First-principles data

[r²SCAN+rVV10] clean monoclinic HfO2(001) surface, Si atom (bonded to 4 C) of intact adsorbed SiMe4, adsorption density 0.95 nm⁻² (remark: the surface is metastable, as it has a lower form): shortest Si-C bond distance = 1.87 Å, largest bond length d(Si–C) = 1.90 Å, z coordinate relative to the highest non-hydrogen atom of the slab without adsorbate = 3.1 Å
[r²SCAN+rVV10] initially unpassivated molybdenum (211) surface with nitrogen adsorbed to an areal density of 1.0 atoms/nm², removal of one surface atom as Mo(g), surface area of 0.97 nm² per cell (remark: not checked against measurements; an upper bound; its electronic state is in doubt; r2SCAN+rVV10's magnetism here may be an artefact): energy cost of removal at the easiest site found, with any ligands abstracted from the surface = 7.29 eV
[r²SCAN ΔSCF on r²SCAN+rVV10 geometries] amorphous Al2O3 with 7.2 OH per nm², S atom (bonded to H and C, and to Al of the surface) of intact adsorbed HexSH, coverage 0.45 per nm² (remark: its lab check passed, but had no case like this; one small patch, and a learned potential made the glass; the surface is metastable, as it has a lower form): S 2p3/2 core ionization energy (relative to the vacuum level of the surface with no adsorbate, calibrated using one experimental peak) = 169.24 eV
[r²SCAN ΔSCF on r²SCAN+rVV10 geometries] bare (110)-oriented surface of rutile-structured SnO2, surface Sn atom (bonded to 5 O, and to Cl of the adsorbate; 1.3 Å below the adsorbate-free surface's top heavy atom) beside reacted SiMe3Cl (split into C3H9Si (on O) and Cl (on Sn)), adsorption density 0.78 nm⁻² (remark: its lab check passed, but had no case like this; other products may be lower): ΔBE_initial(Sn 3d5/2) vs. substrate peak = 0.14 eV
[HSE06] AlN, strontium replacing aluminum (Sr(Al)), charge +1, spin 1, about Cs symmetry, nucleus: N with 4 Al at 1.85 to 1.90 Å, 2.78 Å from the atom with the most spin, mean of 2 alike: isotropic part of the nitrogen-14 hyperfine tensor = 1.81 MHz, ¹⁴N anisotropic hyperfine constant b (A∥ = a + 2b) = 1.56 MHz, Voronoi spin population of the atom = 0.053 electrons, s-projected spin magnetization within the atom's PAW sphere = 0.002 electrons, spin-up minus spin-down p occupation in the atom's PAW sphere = 0.040 electrons
[PBEsol] amorphous SiO2 with 4.1 OH per nm², band of the antisymmetric Si-O stretch of OH bonded to Si (mixed with the bend of OH bonded to Si; one mode per cell) at the reacting site before the step O-H* + SiMe3Cl → O-SiMe3* + HCl, 1.5 nm² cell (remark: not checked against measurements; one small patch, and a learned potential made the glass): I_IR per cell (E ⊥ surface) = 22 km/mol
[r²SCAN+rVV10 + harmonic transition-state theory on rescaled rev-vdW-DF2 geometries and vibrations] inward diffusion of boron at the Si-terminated (011) face of RhSi with the MnP structure, b<a<c axes, B at 1.3 atoms per nm², from the minimum-energy site in the 0–2.15 Å depth range to the minimum-energy site in the 2.15–4.3 Å depth range (remark: not checked against measurements; metastable, as a structure with a displaced host atom lies lower): lg(k/s⁻¹) at 200 °C = -2.4, lg(k/s⁻¹) at 300 °C = 0.3, lg(k/s⁻¹) at 400 °C = 2.2
[DD-PBE0 on HSE06 geometries] ZnGaInO4 (No. 10), rhenium replacing gallium (Re(Ga)), Ga and Zn ordered in rows, charge +1, spin 3/2, about C1 symmetry, nucleus: O with 1 Re at 1.93 Å and 2 Zn at 1.98 to 2.07 Å, 1.93 Å from the atom with the most spin: ¹⁷O hyperfine coupling (A_xx + A_yy + A_zz)/3 = -9.03 MHz, anisotropic ¹⁷O hyperfine coupling constant b (A∥ = a + 2b) = 5.33 MHz, ¹⁷O quadrupole coupling constant = -4.53 MHz, Voronoi spin population of the atom = 0.153 electrons